Calculated properties

compound; symmetry; system; theory; remark; result
α-Al2O3; R-3c; Bi on Al's site, net spin 0 μB at charge 0 and 1 μB at charge -1; DD-r²SCAN; such values missed their lab check; "vertical emission energy if radiative (electron capture at charge 0) 0.33 eV; vertical photoionization energy (electron release from charge -1) 3.71 eV; vertical emission energy if radiative (hole capture at charge -1) 6.44 eV; vertical photoionization energy (hole release from charge 0) 9.81 eV"
monoclinic HfO2; P21/c; interstitial W, net spin 1 μB at charge +3 and 0 μB at charge +2; DFT (r2SCAN); "the host also self-traps holes; such energies were too low in their lab check"; "vertical emission energy if radiative (hole capture at charge +2) 1.58 eV; vertical photoionization energy (hole release from charge +3) 3.21 eV"
β-gallium(III) oxide; C2/m; Cd_Ga, Ga site with O coordination number 6 and average bond distance 2.00 Å, supercell moment 1 μB for charge 0, 0 μB for charge -1; HISS; such values missed their lab check; "vertical emission energy if radiative (electron capture at charge 0) 2.61 eV; vertical photoionization energy (electron release from charge -1) 4.95 eV"